Computed values

ordered MgPbS0.5Se1.5 [No. 156] / hybrid DFT (HSE06) (remark: without LO-TO splitting) / highest optical phonon frequency at Γ: 331 cm^-1
CSbO3 [No. 166], at the lattice parameters of CBiO3 / HSE06+D3 (remark: without LO-TO splitting) / highest optical phonon frequency at Γ: 1530 cm^-1
NaAsS2 [No. 15] / PET-OMat-S (machine-learned potential) (remark: without LO-TO splitting) / highest optical phonon frequency at Γ: 358 cm^-1
PtAu5 [No. 65], (100) biaxial strain, ε = -3.6% / hybrid DFT (HSE06) (remark: without LO-TO splitting) / highest optical phonon frequency at Γ: 167 cm^-1
SrCuSb [P-6m2] / DFT (LDA) (remark: without LO-TO splitting) / highest optical phonon frequency at Γ: 217 cm^-1
K3Ag3P2 [R-3m], on the lattice of K3Ag3As2 / DFT-PBEsol (remark: without LO-TO splitting) / highest optical phonon frequency at Γ: 308 cm^-1
inverse Heusler Fe2CoSi [F-43m], +1.5% biaxial strain in the (001) plane, other dimensions held / HISS (remark: doubtful: the run may have ended in a false, metastable or unconverged electronic or spin state; without LO-TO splitting) / highest optical phonon frequency at Γ: 299 cm^-1
Y3CoZn2 [No. 123] / hybrid DFT (HSE06) (remark: without LO-TO splitting) / highest optical phonon frequency at Γ: 170 cm^-1
Co4PdPt3 [No. 139] / DFT (r2SCAN) (remark: without LO-TO splitting) / highest optical phonon frequency at Γ: 246 cm^-1
AuCuIn2Se4 [No. 82] / DFT-PBEsol (remark: without LO-TO splitting) / highest optical phonon frequency at Γ: 209 cm^-1
W3SiGe5 [No. 5], [001]–[010] shear strain: +3.6% / DFT-PBEsol (remark: without LO-TO splitting) / highest optical phonon frequency at Γ: 354 cm^-1
ordered Cd0.5Mg0.5S0.75Se0.25 [No. 38] / DFT-PBEsol (remark: without LO-TO splitting) / highest optical phonon frequency at Γ: 335 cm^-1
Ba2GeTe4 [No. 11] / DFT (r2SCAN) (remark: without LO-TO splitting) / highest optical phonon frequency at Γ: 233 cm^-1
ordered Cs0.5Rb0.5LiTe [No. 99] / SevenNet-l3i5 (machine-learned potential) (remark: without LO-TO splitting) / highest optical phonon frequency at Γ: 257 cm^-1
AlAsO4 [No. 4], at the lattice parameters of AlPO4 / DFT (r2SCAN) (remark: without LO-TO splitting) / highest optical phonon frequency at Γ: 1119 cm^-1
Ti2SnS3Se3 [No. 156] / r2SCAN+D3(BJ) (remark: without LO-TO splitting) / highest optical phonon frequency at Γ: 376 cm^-1